α-quartz SiO2 (P3221), Al on Si's site next to As on Si's site, in its lowest form at each charge / HSEsol (remark: the supercell may bias an open shell's anisotropy; not checked against measurements) / slope of the formation energy with tensile biaxial strain in the (001) plane (charge +1, Fermi level at the valence band top) 3 meV/% / slope of the formation energy with tensile strain under uniaxial stress along [100] (charge +1, Fermi level at the valence band top, minimum over orientations) -8 meV/% / slope of the formation energy with tensile strain under uniaxial stress along [100] (charge +1, Fermi level at the valence band top, maximum over orientations) 14 meV/%
hafnon (HfSiO4), La–Ti defect pair (LaHf–TiHf), ground-state configuration in each charge state / r2SCAN meta-GGA (remark: the supercell may bias an open shell's anisotropy; not checked against measurements) / slope of the formation energy with tensile biaxial strain in the (001) plane (charge 0) -188 meV/% / slope of the formation energy with tensile strain under uniaxial stress along [100] (charge 0, minimum over orientations) -110 meV/% / slope of the formation energy with tensile strain under uniaxial stress along [100] (charge 0, maximum over orientations) -68 meV/%
CaF2 (Fm-3m), Na on Ca's site next to a vacancy of F, in its lowest form at each charge / r2SCAN meta-GGA (remark: the supercell may bias an open shell's anisotropy; not checked against measurements) / slope of the formation energy with tensile biaxial strain in the (001) plane (charge +1, Fermi level at the valence band top, minimum over orientations) -55 meV/% / slope of the formation energy with tensile biaxial strain in the (001) plane (charge +1, Fermi level at the valence band top, maximum over orientations) 20 meV/% / slope of the formation energy with tensile strain under uniaxial stress along [110] (charge +1, Fermi level at the valence band top, minimum over orientations) -19 meV/% / slope of the formation energy with tensile strain under uniaxial stress along [110] (charge +1, Fermi level at the valence band top, maximum over orientations) 13 meV/%
m-ZrO2, N–Y defect pair (NO–YZr), ground-state configuration in each charge state / DD-r²SCAN (remark: the supercell may bias an open shell's anisotropy; not checked against measurements) / slope of the formation energy with tensile biaxial strain in the (001) plane (charge +1, Fermi level at the valence band top) -166 meV/% / slope of the formation energy with tensile strain under uniaxial stress along [100] (charge +1, Fermi level at the valence band top) -78 meV/%